Computed values

[r²SCAN] K₃LuSb₂O₆ (P3̄m1): Bader partial charge averaged over K sites = 0.83 e, Bader partial charge averaged over Lu sites = 2.25 e, Bader partial charge averaged over Sb sites = 1.73 e, Bader partial charge averaged over O sites = -1.37 e
[r²SCAN] CeCoSi₂ (Cmcm): Bader partial charge averaged over Ce sites = 1.47 e, Bader partial charge averaged over Co sites = -0.84 e, Bader partial charge averaged over Si sites = -0.32 e
[r²SCAN] BaPt₂AlSn (P2₁/m): Bader partial charge averaged over Ba sites = 1.29 e, Bader partial charge averaged over Pt sites = -1.73 e, Bader partial charge averaged over Al sites = 1.66 e, Bader partial charge averaged over Sn sites = 0.51 e
[r²SCAN] La₂TiVS₆ (P2₁/c): Bader partial charge averaged over La sites = 1.95 e, Bader partial charge averaged over Ti sites = 1.86 e, Bader partial charge averaged over V sites = 1.39 e, Bader partial charge averaged over S sites = -1.19 e